Calculated properties

## NbMo in R-3m, #166
PBEsol+SOC results
density of states N(E) averaged over approximately E_F ± 0.2 eV: 0.893 states/eV per atom
average Fermi velocity: 5.803 10⁵ m/s

## LiSc4Ru2 in R-3m, #166
rVV10 results
remark: doubtful: it includes the strain energy of another functional's geometry
ΔE_f: -0.32 eV per atom

## PbGe2Se2Te in P3m1, #156
MACE-MPA-0 (machine-learned potential) results
frequency of the lowest Γ-point optical mode (negative values denote imaginary frequencies): 39.74 cm-1

## Ta2O5 (tantalum pentoxide) in I4/mmm, #139
PBEsol results
energy difference ΔE with respect to the Cmmm phase: 149.9 meV per atom

## Pb4ZnS2Se3 in R-3m, #166
HSE06 results
ΔE_f: -0.55 eV per atom

## Ga2SSe2 in C2/m, #12, on the lattice of Sc2SSe2
GW (G₀W₀@r2SCAN) results
calculated minimum direct energy gap: 1.373 eV

## Zr3S2Se2Te2 in P3m1, #156, P3m1 order with 17% unlike pairs
TM results
remark: doubtful: it includes the strain energy of another functional's geometry
relative energy vs. the P3m1 ordering with 33% heteroatomic pairs: 3.294 meV per atom

## ordered Ta0.5Nb0.5Al3 in P4/mmm, #123
PBEsol results
average volume per atom: 15.6 Å3/atom

## PbH3BrClF in Pnma, at 4 GPa
SOGGA11 results
calculated band gap E_g: 2.35 eV

## Al4N2AsSb in P3m1, #156, at 5 GPa
PBEsol results
calculated band gap E_g: 0.00 eV

## 4H-ZnS in P63mc, -0.5% biaxial strain in the (11-20) plane
G0W0+BSE results
power reflection coefficient at 589 nm: 19.12 %
index of refraction at 589 nm: 2.554
experimental value: unstrained ZnS (phase not stated): refractive index = 2.368 (single crystal, at 589.3 nm, 300 K)

## FeO2Br in C2/m, on the lattice of FeO2I
HSE06 results
calculated band gap E_g: 0.55 eV